Crystal & System & Functional & Remark & Isotropic ¹⁴N hyperfine coupling a [MHz] & Axial ¹⁴N hyperfine coupling b (A∥ = a + 2b) [MHz] \\
\hline
beta-Si3N4 & point defect C_i, charge -1, spin 1/2, about Cs symmetry, nucleus: N with 3 Si at 1.69 to 1.78 Å, 2.48 Å from the atom with the most spin, mean of 2 alike & r2SCAN on HSE06 geometries & in a test radical the isotropic part was over 25% off the all-electron value & 2.52 & 2.28 \\